DFT results

Stillinger-Weber (force field) run on CdHgZnS3 [P21], (100) surface, 6.0 Å film finished: surface energy = 0.82 J/m2
DFT-HSE06 run on YAu8Al2 [C2/m], La_Y, 1 in every 4 substituted finished: substitution energy = 0.15 eV
DFT-r2SCAN run on LaZrCo10 [Pmmm], v_Co (q = 0) (site 3 of 5), 24-atom supercell, elemental reference states (remark: doubtful: it includes the strain energy of another functional's geometry) finished: formation energy = 1.17 eV
MVS run on TiVGe [P4/nmm], (0 0 1) surface, 21.0 Å thick film finished: work function = 3.20 eV
vdW-DF2 run on ordered PtS1.5Se0.5 [P3m1], v_Pt (q = 0) (site 2 of 4), 36-atom supercell, elemental reference states (remark: doubtful: it includes the strain energy of another functional's geometry) finished: formation energy = 2.59 eV
rev-vdW-DF2 run on HfMoSn3Se10 [Cm] finished: density of states within about 0.4 eV of the Fermi level = 0.392 states/eV per atom
DFT-PBEsol run on CoPd2Al3 [P4/mmm], (1 1 0) surface, 6.2 Å thick film finished: magnetic moment = 0.05 μB/atom
DFT-PBEsol run on HfAu2Zn, (110) slab, thickness of about 9 Å, with substitution of the outermost Hf by Sc finished: mean distance to the nearest neighbour = 2.743 Å, height between the outermost atoms = 7.094 Å, distance from a replaced site to the nearest atom of the rest of the film = 2.785 Å
DFT (LDA) run on Hf10ZrTiSn4Ge2 [Imm2] (remark: doubtful: it includes the strain energy of another functional's geometry) finished: energy of mixing from Hf5ZrSn2Ge and Hf5TiSn2Ge in the Amm2 structure = 2.894 meV/atom
MS1 run on ScSbTe [I4/mmm], Br_Te, 1 in every 10 substituted (remark: doubtful) finished: substitution energy = -0.60 eV
DFT-HSE06 run on TiMoSiC3 [P3m1], v_Mo (q = 0) (site 2 of 2), supercell of 48 atoms finished: density of states within about 0.4 eV of the Fermi level = 0.196 states/eV per atom
rev-vdW-DF2 run on Mg6ZnIn2 [P-62m], Al substituting for Mg (12-fold site), 1 in 18 (remark: doubtful: it includes the strain energy of another functional's geometry) finished: substitution energy = 0.18 eV